DFT results

At the RPBE on r2SCAN+rVV10 geometries level, a shorted thin-film capacitor of wurtzite-structured Zn0.67Mg0.33O(0001) with Rh-terminated RhAl(001) as top and bottom electrodes (8 cation planes thick, ordered alloy with zigzag chains of the rarer cation, CsCl-type RhAl strained to fit the film, abrupt single-domain model) (remark: the same calculation in r2SCAN+rVV10 missed its lab check; the electrode is strained by up to 5.8%; a band edge may be pinned at the Fermi level; includes any change in the interface's bonding) shows a change in the interfacial barrier EC − EF on ferroelectric switching (P away from minus toward the electrode) of -0.24 eV.
At the DFT-r2SCAN level, Mo segregant at the O-terminated Ir(111)/SiO2(0001) coincidence interface (SiO2 as α-quartz) (one solute atom per 0.83 nm², matched at 13:4 surface cells, rotated by 13.9°, SiO2 strained by -0.4% and -0.4%) (remark: not checked against measurements; an idealized interface, with no sites tried inside the SiO2; the partner has distorted) shows an impurity segregation energy from substitutional solution in bulk iridium, energetically most favourable site (negative if bound) of -1.23 eV.
According to HSE06 on r2SCAN geometries, an In atom (bonded to 6 O; 3.41 Å from the defect) at an O vacancy holding two H (charge +2; as one H on metal and a hydroxyl; the missing O was bonded to 2 Ga and 1 Zn; nearest metals Ga at 1.9 Å, Ga at 2.2 Å, Zn at 2.6 Å, Ga at 3.0 Å and Ga at 3.6 Å) in a-InGaZnO (In:Ga:Zn = 1:4:1) (remark: such values missed their lab check, which had only other elements; a learned potential made the glass) has an indium-115 quadrupolar coupling C_Q of 214 MHz.
According to rev-vdW-DF2, an ordered monolayer of the sulfonic acid C6H6O3S (R-SO3H → RSO3* + H*, R = phenyl, H* on a surface anion) on clean β-Ga2O3(010) (1.46 molecules per nm², 1 per cell) (remark: this kind of calculation missed its lab check; such tilts were far too large) has an inclination of the molecular tails to the surface normal of 75 degrees.
At the RPBE level, palladium monosilicide [Pnma, No. 62] (MnP-type structure, axes b < a < c, in tension along [010], other stresses relaxed) shows a tensile Cauchy stress σ at a strain of 1% of 0.65 GPa, a tensile Cauchy stress σ at a strain of 2.5% of 1.70 GPa, a tensile Cauchy stress σ at a strain of 5% of 3.67 GPa, a tensile Cauchy stress σ at a strain of 7.5% of 5.73 GPa, a tensile Cauchy stress σ at a strain of 10% of 7.50 GPa and a tensile Cauchy stress σ at a strain of 12.5% of 9.30 GPa.
At the HSE06 on r2SCAN geometries level, an O atom (bonded to 4 In; 3.15 Å from the defect) at interstitial H (charge -1; as H on metal; nearest metals In at 1.9 Å, In at 1.9 Å, In at 3.1 Å, In at 3.3 Å and Zn at 3.4 Å) in non-crystalline In-Zn oxide of metal composition In:Zn = 5:1 (remark: such values missed their lab check; a learned potential made the glass; usually not the lowest form at this charge) shows a ¹⁷O C_Q of -2.55 MHz.
According to r2SCAN ΔSCF on HSE06 geometries, an O atom (bonded to 1 H at 1.01 Å, 1 Si at 1.65 Å and 1 Hf at 2.24 Å; bonded to the added H; 0.2 Å into the amorphous HfO2 from the interface) at interstitial H (charge +1; 0.1 Å into the amorphous SiO2 from the interface) in a stack of amorphous HfO2 on an amorphous SiO2 substrate (remark: atoms' shifts narrowly missed their lab check; one small model of the interface) has a ΔEB(O 1s) referenced to the average line position inside the a-HfO2 layer without the defect of 2.69 eV.
According to r2SCAN on r2SCAN+rVV10 geometries, intact adsorbed Ru(EtCp)2 on adsorbate-free Pd(111) (coverage 0.95 per nm²) (remark: partly dissociated, with a bond stretched by over 18%) has an adsorbate-modified work function of 3.54 eV.
At the ωB97M-V/SMD//B3LYP-D4 level, rupture of the Si-O bond of Si(OH)2-O in cyclic Si(OH)2O(SiH2O)3 by HF in water, Si(OH)2O(SiH2O)3 serving as a cluster model of SiO2 (3 further explicit waters, etchant at 1 mol/L, an alternative to the lowest path found, associative path) (remark: this method missed its lab check) shows a free energy of activation ΔG_act (25 °C, max. rise from reactants or any prior minimum) of 55.4 kJ/mol.
At the DD-PBE0 on HSE06 geometries level, N on O's site next to Si on Y's site in cubic Y2O3 [Ia-3] (charge +3, spin 1/2, on the Y site with 6 O at a mean 2.28 Å, about C1 symmetry, nucleus: Si with 3 O at 1.64 to 1.66 Å and 1 N at 1.81 Å, part of the defect, 1.81 Å from the atom with the most spin) shows a net spin within the atom's Voronoi cell of 0.002 electrons.
According to PBEsol on HSE06 geometries, C on Ge's site next to a vacancy of Ge in diamond-cubic Ge [Fd-3m] (at the measured lattice, charge -1, spin 1/2, about Cs symmetry, nucleus: C with 3 Ge at 1.99 to 2.00 Å, part of the defect and with the most spin) (remark: sensitive to the k-mesh) has an isotropic ¹³C hyperfine coupling constant of 43.4 MHz, an axial component b of the carbon-13 hyperfine tensor (A∥ = a + 2b) of 29.2 MHz and a net spin within the atom's Voronoi cell of 0.343 electrons.
At the rev-vdW-DF2 level, Al(iPr-amd)(CH3) adsorbed on the aluminum-terminated NiAl(100) slab (iPr-amd: N,N'-diisopropylacetamidinate) (remark: this method missed its lab check) shows a formation energy w.r.t. Al(s) + CH4(g) + NH3(g) + H2(g) of 3.87 eV.
At the r2SCAN+rVV10 level, a surface C atom (bonded to 3 C, and to O of the adsorbate; 0.1 Å above the adsorbate-free surface's top heavy atom) beside intact adsorbed acetic acid on symmetrically dimerized bare diamond(100)(2×1) surface (coverage 0.99 per nm²) (remark: a lower magnetic state wasn't used; at best metastable, as a reacted form is lower) shows a length of the shortest carbon–carbon bond of 1.53 Å, a longest C–C bond of 1.56 Å and a length of the C-O bond to the adsorbed species of 1.43 Å.
According to PBEsol on HSE06 geometries, a defect pair of O-site S and O-site F in α-quartz silicon(IV) oxide [P3221, No. 154] (charge 0, spin 1/2, about C1 symmetry, nucleus: S with 2 Si at 2.07 to 2.11 Å, part of the defect, 2.11 Å from the atom with the most spin) (remark: this charge is never the stable one; the isotropic part lacks core polarization) has a ³³S Fermi contact hyperfine coupling of 12.4 MHz and a ³³S anisotropic hf interaction constant b (A_parallel = a_iso + 2b) of 15.6 MHz.
At the PBEsol + non-self-consistent spin-orbit coupling on rescaled r2SCAN geometries level, a free-standing 0.71 nm thick (111) film of gold [Fm-3m, No. 225] (3 atomic layers, with 6.8 F atoms/nm² adsorbed in an ordered layer on the top face, 300 K, current along [10-1]) (remark: not checked against measurements) shows a ballistic conductance per width G/W at -0.2 eV relative to the Fermi level of 5.29 G₀/nm, a ballistic conductance per width G/W at -0.1 eV relative to the Fermi level of 5.46 G₀/nm, a ballistic conductance per width G/W at +0.1 eV relative to the Fermi level of 5.70 G₀/nm and a ballistic conductance per width G/W at +0.2 eV relative to the Fermi level of 5.79 G₀/nm.
According to LAK ΔSCF on r2SCAN geometries, a Ga atom (with a share of the trapped electrons; neighbours O at 1.85, 1.92 and 1.94 Å; nearest metal Ga at 2.47 Å; 3.11 Å from the defect) at interstitial H (charge -1; as a hydroxyl; nearest metals Ga at 2.6 Å, In at 2.7 Å, Ga at 2.8 Å, Ga at 3.1 Å and Ga at 3.2 Å) in non-crystalline In-Ga oxide of metal composition In:Ga = 1:5 (remark: not checked against measurements; a learned potential made the glass; metals trap two of the electrons, and in HSE06 such forms are almost never as stable as charge +1; includes a lasting rearrangement of the glass; without the cell's charged background, about 0.2 eV higher per unit of positive charge) has a Ga 2p chemical shift in binding energy, referenced to the average of all Ga sites in the defect-free film of -0.44 eV.